Formula & Space group & System & Theory & Remark & Result \\
\hline
BaIr2B2 & I4/mmm & - & DFT-PBE & - & density of electronic states g(E) within roughly 0.2 eV on either side of the Fermi level 0.253 states/eV per atom \\
B2 C2 Cd3 Sn3 & P-6m2, #187 & +0.8% biaxial strain parallel to (0001) & DFT-PBE & doubtful & density of electronic states g(E) within roughly 0.2 eV on either side of the Fermi level 0.235 states/eV per atom \\
antiperovskite La3AlC & - & -3% biaxial strain parallel to (001) & PBE+D3(BJ) & doubtful: the k-mesh, or the interpolation on it, may be too coarse & density of electronic states g(E) within roughly 0.2 eV on either side of the Fermi level 0.677 states/eV per atom \\
Cr1 S4 V1 & P-6m2, #187 & -0.75% biaxial strain parallel to (0001) & DFT (LDA) & - & density of electronic states g(E) within roughly 0.2 eV on either side of the Fermi level 0.482 states/eV per atom; largest local magnetic moment (spin contribution) 0.001 Bohr magnetons \\
Pd3Cu3Sb2 & R-3m & at 4 GPa & LAK & - & density of electronic states g(E) within roughly 0.2 eV on either side of the Fermi level 0.367 states/eV per atom \\
C2 Hf3 N2 Zr1 & Pm, #6 & +1% uniaxial strain parallel to [001] & RPBE & - & density of electronic states g(E) within roughly 0.2 eV on either side of the Fermi level 0.249 states/eV per atom \\
S4 Sn1 Ti1 & C2/m, #12 & - & DFT-PBE & doubtful & density of electronic states g(E) within roughly 0.2 eV on either side of the Fermi level 0.167 states/eV per atom \\
Ag1 Os1 S3 & R3c, #161 & +2% biaxial strain parallel to (0001) & LDA (VWN) & - & density of electronic states g(E) within roughly 0.2 eV on either side of the Fermi level 0.713 states/eV per atom \\
Ni6 Sb1 Te2 & I4mm, #107 & - & DFT-r2SCAN & - & density of electronic states g(E) within roughly 0.2 eV on either side of the Fermi level 0.643 states/eV per atom \\
Cu1 Ni1 Sn1 & I4/mmm, #139 & - & DFT-r2SCAN & - & density of electronic states g(E) within roughly 0.2 eV on either side of the Fermi level 0.416 states/eV per atom \\
N2 Ta1 W1 & Pmm2, #25 & under biaxial strain of +1% in the (010) plane, other dimensions fixed & DFT-PBEsol & - & density of electronic states g(E) within roughly 0.2 eV on either side of the Fermi level 0.396 states/eV per atom; Fermi-surface average of vF 5.054 10⁵ m/s; ΔE vs. the undeformed cell 6.033 meV per atom; average in-plane stress (tensile positive) 9.207 GPa \\
WC-type NbN & P-6m2 & +1.5% shear strain between [0001] and [1-100] & DFT-PBEsol & - & density of electronic states g(E) within roughly 0.2 eV on either side of the Fermi level 0.120 states/eV per atom; ΔE vs. the undeformed cell 1.768 meV per atom; τ 3.560 GPa \\